Computed values

Calculations on a C atom (bonded to H, O and 2 C) of intact adsorbed AlMe2(OiPr) on fluorinated monoclinic HfO2(-111), with 18.3 F per nm² (coverage 0.76 per nm²) with PBEsol ΔSCF on r²SCAN+rVV10 geometries (remark: not checked against measurements; the surface is metastable, as it has a lower form; a bond of the surface opens) yield a C 1s core-level shift with respect to C bound to H, O and 2 C in gas-phase dimethylaluminum isopropoxide of 1.80 eV.
With DD-PBE0 on HSE06 geometries, we obtain for Mg on Zr's site next to Ti on Zr's site in monoclinic ZrO2 in P21/c (charge -1, spin 1/2, about C1 symmetry) (remark: this charge is never the stable one) a net unpaired spin on all magnesium atoms combined of 0.00 electrons, a net unpaired spin on all oxygen atoms combined of 1.03 electrons, a net unpaired spin on all titanium atoms combined of 0.00 electrons and a net unpaired spin on all zirconium atoms combined of -0.03 electrons.
Calculations on an O atom (bonded to 1 Ga and 3 Zn; 3.36 Å from the defect) at an O vacancy holding one H (charge +1; as H on metal; the missing O was bonded to 1 Ga and 2 Zn; nearest metals Zn at 1.7 Å, Zn at 1.9 Å, Ga at 2.4 Å, Zn at 2.8 Å and Zn at 2.8 Å) in amorphous Ga-Zn oxide (Ga:Zn = 1:5) with r2SCAN meta-GGA (remark: not checked against measurements; a learned potential made the glass; without the cell's charged background, about 0.2 eV higher per unit of positive charge; with the core hole its sign may differ) yield an initial-state ΔBE(O 1s) vs. the O mean in the defect-free film of 0.52 eV and a defect-induced initial-state shift in the O 1s binding energy of the same atom of 0.03 eV.
Calculations on bond scission in Mo(HCl)(NH2)Cl4* to give Mo(NH2)Cl4* and HCl* on a β-Mo2N(001) slab terminated by Mo and N atoms with harmonic transition-state theory on RPBE//rev-vdW-DF2 yield a log10 of the forward rate coefficient in s⁻¹ at 200 °C of 12.7, a log10 of the forward rate coefficient in s⁻¹ at 300 °C of 12.7, a log10 of the forward rate coefficient in s⁻¹ at 400 °C of 12.7 and a log10(k_rev/s⁻¹) at 300 °C, per site at unit coverages of -3.6.
Calculations on the gas-phase ligand exchange Ir(Me-amd)(CO)2 + Si2H6 → IrH(CO)2 + CH3NC(CH3)N(CH3)SiH2SiH3 (Me-amd: N,N'-dimethylacetamidinate) with ωB97M-V//ωB97X-D3(BJ) (remark: not checked against measurements) yield a ΔH_rxn at 298 K of 115.5 kJ mol⁻¹, a ΔG_rxn (100 °C, 1 bar) of 106.7 kJ mol⁻¹, a ΔG_rxn (200 °C, 1 bar) of 103.6 kJ mol⁻¹, a ΔG_rxn (300 °C, 1 bar) of 100.4 kJ mol⁻¹ and a ΔG_rxn (400 °C, 1 bar) of 97.0 kJ mol⁻¹.
Calculations on gaseous NiClBr (name: bromochloronickel) with G0W0@ωB97X-D3(BJ)//ωB97X-D3(BJ) (remark: not checked against measurements) yield a binding energy of occupied level 1, counted from the highest, with levels of like energy grouped of 11.2 eV, a binding energy of occupied level 2, counted from the highest, with levels of like energy grouped of 11.2 eV, a binding energy of occupied level 3, counted from the highest, with levels of like energy grouped of 12.0 eV, a binding energy of occupied level 4, counted from the highest, with levels of like energy grouped of 12.0 eV, a binding energy of occupied level 5, counted from the highest, with levels of like energy grouped of 12.2 eV and a binding energy of occupied level 6, counted from the highest, with levels of like energy grouped of 12.4 eV.
With non-spin-polarized r²SCAN+rVV10//rev-vdW-DF2 in VASP, we obtain for HCO dissociation into CH and O on NiAl(100) (remark: the same calculation in rev-vdW-DF2 missed its lab check; these minima needn't be the lowest) a forward activation energy from the local minimum immediately preceding the transition state of 0.450 eV and a reverse Ea from the product-side minimum next to the TS of 1.514 eV.
Calculations on Be on Ga's site next to C on O's site in β-Ga2O3 in C2/m (in its lowest form at each charge) with DD-r²SCAN (remark: not checked against measurements) yield a lowest principal value of the elastic dipole tensor for q = +1, EF = E_VBM (positive = expansive) of -0.4 eV, a P2 (principal elastic dipole components ordered P1 ≤ P2 ≤ P3, positive = expansive), q = +1, EF = E_VBM of 3.9 eV and a highest elastic dipole principal value for the defect with charge +1, Fermi level at the top of the valence band (expansion positive) of 10.6 eV.
With LAK on r²SCAN geometries, we obtain for an O atom (of a hydroxyl; neighbours Ga at 1.94 Å (which has 4 O), Zn at 2.04 Å (4 O), Zn at 2.18 Å (2 O); H at 1.005 Å; 1.01 Å from the defect) at interstitial H (charge -1; as a hydroxyl; nearest metals Ga at 2.5 Å, Zn at 2.6 Å, Zn at 2.7 Å, Zn at 2.8 Å and Ga at 2.8 Å) in amorphous Ga-Zn oxide (Ga:Zn = 1:2) (remark: such values missed their lab check; a learned potential made the glass; metals trap two of the electrons, and in HSE06 such forms are almost never as stable as charge +1) a C_Q(¹⁷O) of -4.23 MHz and an asymmetry parameter η of the electric field gradient tensor of 0.35.
Calculations on an O atom (bonded to 1 H at 0.97 Å, 1 Ga at 1.81 Å and 1 Zn at 2.05 Å; bonded to the added H; 5.9 Å into the amorphous InGaZnO4 from the interface) at an O vacancy with added 2 H (charge +4; 5.5 Å into the amorphous InGaZnO4 from the interface) in a stack of a-HfO2 on a-InGaZnO4 with PBEsol ΔSCF on HSE06 geometries (remark: atoms' shifts narrowly missed their lab check; one small model of the interface; includes a wider rearrangement of the stack; atoms move off their sites; the passivant doesn't stay bonded at the defect) yield an oxygen 1s binding energy minus its average over the interior of the amorphous InGaZnO4 lacking the defect of 1.65 eV, an O 1s initial-state shift with respect to the average binding energy in the interior of the amorphous InGaZnO4 without the defect of 0.89 eV and an O 1s binding energy shift arising from final-state effects, relative to the average line inside the amorphous InGaZnO4 in the absence of the defect of 0.76 eV.
Calculations on Pd at the coincidence interface of Cu(111) with Ta-terminated rock-salt TaN(111) (one solute atom per 0.72 nm², matched at 13:9 surface cells, rotated by 13.9°, TaN strained by -2.3% and -2.3%) with r2SCAN meta-GGA (remark: not checked against measurements; an idealized interface, with no sites tried inside the TaN; the partner has distorted) yield a solute binding energy at the most stable site relative to a substitutional site in bulk Cu, negative if bound of -0.08 eV.
With r²SCAN ΔSCF, we obtain for a nearest-neighbor Li_i–Pt_Si pair in Si-I (charge +1, atom: Li with 9 Si at 2.44 to 2.73 Å and 1 Pt at 2.55 Å, part of the defect) (remark: such values missed their lab check, which had only other elements; the ground state's spin is unsure; one k-point can split like atoms by about 0.3 eV) a Li 1s XPS chemical shift vs. interstitial Li (q = +1) of -0.70 eV, an initial-state contribution to the Li 1s core-level shift relative to interstitial Li in charge state +1 of -0.64 eV and a core-hole screening contribution to the Li 1s binding-energy shift with respect to the lithium interstitial with charge +1 of -0.06 eV.
With r²SCAN+rVV10, we obtain for the etch step (*N)2SiF2 + HF(g) + iPrOH(g) → (*N)SiF3 + *NH + CH3(CH(CH3)(OH))(g) (HF breaking the Si-N back bond, with iPrOH as the proton's relay; once the site has reacted with 1 HF; the site also has a dative bond to *NH2) on (0001)-oriented β-Si3N4 covered by NH2 and NH species at respective areal densities of 6.0 and 6.0 per nm² (computational cell spanning 1.50 nm² in the surface plane) (remark: the product has a lower form) a highest occupied orbital energy ε_HOMO of the slab relative to E_vac (post-step, any volatile product removed) of -4.53 eV and a lowest unoccupied energy level of the slab relative to vacuum after the reaction step and removal of any gaseous product of -0.58 eV.
With HSE06 (relaxed in HSE06), we obtain for interstitial O in amorphous In-Ga-O with an In/Ga atomic ratio of 3/1 (site where the 0 charge state forms a peroxide anion, each O coordinated to two In, at 2.09 and 2.23 Å for one O and 2.20 and 2.22 Å for the other) (remark: a learned potential made the glass; not checked against measurements, and a related check on crystals missed; one site in one model) a correlation energy U of -0.98 eV.
Calculations on an O atom (bonded to 2 In and 1 Zn; 2.28 Å from the defect) at an O vacancy with one H 4.6 Å away (charge +1; as H on metal; the missing O was bonded to 1 In and 3 Zn; the metals nearest to the vacant site are Zn at 1.9 Å, Zn at 2.3 Å, In at 2.6 Å, Zn at 2.9 Å and Ga at 3.2 Å) in a-InGaZnO4 cooled at a rate of 270 × 10¹² K/s with HSE06 on r²SCAN geometries (remark: such values missed their lab check; a learned potential made the glass; includes a lasting rearrangement of the glass) yield a C_Q(¹⁷O) of 6.05 MHz.
Calculations on an ordered monolayer of the thiol C6H6S (R-SH → RS* + ½ H2, R = phenyl) on clean (110) facet of RuAl (molecules packed at 3.99 per nm², 2 to a cell) with rev-vdW-DF2 (remark: r2SCAN+rVV10's magnetism here may be an artefact; a ring has leant over, and binds through its carbons) yield a number of adsorbate–surface bonds averaged over the molecules of 6.5 per molecule, a mean C_ads–Ru_surf bond length of 2.26 Å, a bond distance between the adsorbate C and the surface Al of 2.24 Å, a mean S_ads–Ru_surf bond length of 2.33 Å and a mean S_ads–Al_surf bond length of 2.45 Å.
Calculations on interstitial H near the interface of nitrided SiO2 on Si0.75Ge0.25(110) strained to Si (9.5 Å into the Si0.75Ge0.25 from interface 1, bonded to 2 Si at charge +1, bonded to 1 Si at charge -1) with TASK (remark: one site in one model; the same calculation in HSE06 missed its lab check) yield an effective correlation energy U (negative for negative-U behavior), charge state 0 of -0.29 eV.
With r²SCAN ΔSCF, we obtain for a nearest-neighbor Sc_Hf–C_O pair in ordered Hf0.5Zr0.5O2 in Pc (polar orthorhombic phase, Hf and Zr in alternate (001) planes, charge -1, on the O site with 2 Hf at 2.04 to 2.13 Å and 1 Zr at 2.17 Å, atom: Sc with 6 O at 2.07 to 2.27 Å and 1 C at 2.20 Å, part of the defect) (remark: such values missed their lab check, which had only other elements) a ΔEB(Sc 2p) relative to Sc_Hf (q = -1) of -1.06 eV, an initial-state term of ΔEB(Sc 2p) (reference: Sc on the Hf site, defect charge -1) of -0.71 eV and a final-state component of the Sc 2p CLS (vs. Sc_Hf with q = -1) of -0.35 eV.
With harmonic transition-state theory on r²SCAN+rVV10//rev-vdW-DF2, we obtain for the reaction cyclo[CH2CH2CHCHCH2CHCHCH]* + O* → cyclo[CCHCH2CH2CHCHCH2CH]* + OH* on Pt(111) (remark: the same calculation in rev-vdW-DF2 missed its lab check on barriers) a base-10 logarithm of the per-site forward rate constant in s⁻¹ at 200 °C and unit coverages of -3.3, a base-10 logarithm of the per-site forward rate constant in s⁻¹ at 300 °C and unit coverages of -0.4, a base-10 logarithm of the per-site forward rate constant in s⁻¹ at 400 °C and unit coverages of 1.6 and a log10(k_rev/s⁻¹) at 300 °C, per site at unit coverages of -0.3.
Calculations on the reaction Rh(C2H4)2(Cp)* → Rh(C2H4)(Cp)* + C2H4* on Rh(111) precovered with 5.1 O per nm² (1.57 nm² of surface per periodic cell) with harmonic transition-state theory on optB88-vdW//rev-vdW-DF2 (remark: the same calculation in rev-vdW-DF2 missed its lab check on clean surfaces' barriers; only an estimate, as no saddle converged; may be too fast, as any rise to the separated fragments isn't counted) yield a log10 of the forward rate coefficient in s⁻¹ at 200 °C of -0.4, a log10 of the forward rate coefficient in s⁻¹ at 300 °C of 2.3 and a log10 of the forward rate coefficient in s⁻¹ at 400 °C of 4.1.
Calculations on a free-standing (100) film of 7 cation layers cut from rock salt (Fm-3m) MgO (3×3 cell, bare, doped with 1 Be for Mg per 79 Å² cell, dopants in the second cation layer) with r²SCAN+rVV10 (remark: not checked against measurements; the k-mesh can miss a band edge) yield a dopant-side surface ionization potential of 5.17 eV, an IP (far surface) of 5.48 eV, an electron affinity χ on the dopant side of 1.19 eV, an electron affinity (E_vac − EC), far face of 1.50 eV and a calculated energy band gap (counting any surface states) of 3.98 eV.
Calculations on a Ga atom (bonded to 4 O; to 5 O without the defect; 2.30 Å from the defect) at an O vacancy holding one H (charge +1; as H on metal; the missing O was bonded to 2 In and 2 Ga; nearest metals Ga at 1.8 Å, In at 2.2 Å, Ga at 2.3 Å, In at 2.4 Å and Ga at 3.4 Å) in amorphous indium gallium oxide with an atomic In:Ga ratio of 2:1 with r2SCAN meta-GGA (remark: not checked against measurements; a learned potential made the glass; the structure isn't a minimum in HSE06; without the cell's charged background, about 0.2 eV higher per unit of positive charge; with the core hole its sign may differ) yield an initial-state ΔBE(Ga 1s) vs. the Ga mean in the defect-free film of 0.39 eV and a defect-induced initial-state shift in the Ga 1s binding energy of the same atom of 0.47 eV.
Calculations on the point defect Cd_i in Mo3Si in Pm-3n with r2SCAN meta-GGA (remark: not checked against measurements; it pushes an atom of Si off its site) yield a heat of solution of Cd from bulk cadmium of 8.38 eV.
With r2SCAN meta-GGA, we obtain for an O atom (bonded to 2 Ga and 1 Zn; 2.67 Å from the defect) at interstitial H (charge -1; as H on metal; nearest metals Zn at 1.7 Å, Ga at 1.7 Å, Zn at 2.8 Å, Ga at 3.1 Å and Ga at 3.1 Å) in amorphous gallium zinc oxide with an atomic Ga:Zn ratio of 5:1 (remark: not checked against measurements; a learned potential made the glass; usually not the lowest form at this charge; without the cell's charged background, about 0.2 eV higher per unit of positive charge; with the core hole its sign may differ) an initial-state ΔBE(O 1s) vs. the O mean in the defect-free film of -0.52 eV and a defect-induced initial-state shift in the O 1s binding energy of the same atom of -0.09 eV.
Calculations on a bilayer of GaSe-type GaInS2 (S-In-Ga-S from the bottom) on GaSe in AbbA CbbC stacking (stacking sequence read from the bottom up, capital letters denote anions, lattice-matched by strain) with HSE06-D3(BJ) on r²SCAN+rVV10 geometries (remark: not checked against measurements) yield a Δφ (electrostatic potential in vacuum, above minus below) of 377.4 mV.
With LC-ωPBE-D3(BJ)/SMD//B3LYP-D4, we obtain for aqueous Zr–N bond cleavage by H2O in Zr(OH)3-NHZr(OH)3 (oxidized Zr nitride surface cluster) (pure-water hydrolysis, 3 explicit water molecules added) (remark: this method missed its lab check; includes the metal's uptake of water; the metal may hold too few waters; forms with a further bridge, which can be much lower, were left out) a free energy of the pre-reaction complex with respect to the isolated reactants at 25 °C of -148.8 kJ mol⁻¹.
With HSE06 on r²SCAN geometries, we obtain for an O atom (bonded to 2 In and 1 Ga; 3.11 Å from the defect) at an O vacancy holding one H (charge -1; as H on metal; the missing O was bonded to 2 In and 2 Zn; nearest metals Zn at 1.8 Å, Zn at 1.9 Å, In at 2.1 Å, In at 2.6 Å and Zn at 3.7 Å) in amorphous phase of In-Ga-Zn-O with 3:1:1 cation stoichiometry (remark: such values missed their lab check; a learned potential made the glass; it may ionize in a larger cell; metals trap two of the electrons, and in HSE06 such forms are almost never as stable as charge +1) a C_Q(¹⁷O) of 4.06 MHz.
Calculations on the product complex of the gas-phase ligand exchange Rh(acac)(cod) + AlI3 → Rh(cod)I + Al(acac)I2 (singlet; acac: acetylacetonate, cod: 1,5-cyclooctadiene) with PW6B95-D3(BJ)//ωB97X-D3(BJ) (remark: not checked against measurements) yield a relative enthalpy ΔH at 298 K (isolated reactants taken as zero) of -254.1 kJ mol⁻¹.
Calculations on a nearest-neighbor Mg_Ga–Li_Ga pair in wurtzite GaN in P6_3mc (total magnetization (μB): 1 for q = 0, 2 for q = -1, metastable minimum for q = 0) with HISS (remark: may be a broken-symmetry spin state; such values missed their lab check) yield a lattice relaxation energy in charge state 0, starting from the relaxed structure of charge state -1 of 0.76 eV, a S (q = 0, from the q = -1 geometry) of 18, an effective harmonic phonon energy of the q = 0 potential energy curve in the 0/-1 configuration coordinate diagram of 36 meV, a lattice relaxation energy in charge state -1, starting from the relaxed structure of charge state 0 of 0.90 eV, a S (q = -1, from the q = 0 geometry) of 19 and an effective harmonic phonon energy of the q = -1 potential energy curve in the 0/-1 configuration coordinate diagram of 45 meV.
With B3LYP-D4/C-PCM, we obtain for the transition state in the aqueous cleavage of the Sn-O bond of SnF3-OSi(OH)3 (a cluster model of a silicate of Sn) by water (3 further explicit waters, in pure water, hydrolysis; at this point: Sn-O breaks) a r(Sn–O_leaving) of 2.575 Å and an unsigned wavenumber of the imaginary mode of 82 cm-1.
With PBEsol on HSE06 geometries, we obtain for a Si dangling bond (backed by three O) with P in place of the Si (charge 0; 4.3 Å into the amorphous SiO2 from the interface; nearest its centre are P at 0.0 Å, O at 1.6 Å and O at 1.6 Å) in a stack of SiO2/Si(110) stack (remark: atoms' shifts narrowly missed their lab check; one small model of the interface) a defect-induced O 1s core-level binding energy shift (initial-state approximation, mean of 3 atoms at 1.6 Å from the defect centre) of 0.27 eV, an initial-state Si 2p binding energy shift due to the defect, for a single atom 2.8 Å from the defect centre of 0.09 eV, an initial-state Si 2p binding energy shift due to the defect, for a single atom 3.1 Å from the defect centre of 0.10 eV, an initial-state Si 2p binding energy shift due to the defect, for a single atom 3.2 Å from the defect centre of 0.11 eV, an initial-state O 1s binding energy shift due to the defect, for a single atom 3.2 Å from the defect centre of 0.01 eV and an initial-state O 1s binding energy shift due to the defect, for a single atom 3.5 Å from the defect centre of 0.05 eV.
Calculations on the point defect Ni_Hf in HfSiO4 in I4_1/amd (total spin moment of 3 μB in the -1 charge state and 2 μB in the -2 charge state) with DD-r²SCAN + one-dimensional multiphonon theory with HSE06 coupling (remark: a real capture probably passes through an excited state; from an extrapolated curve; other routes probably dominate; such values missed their lab check badly, and real capture can be far faster) yield a hole-capture cross section of the -2 charge state at 300 K, direct multiphonon process of 1.3e-21 cm².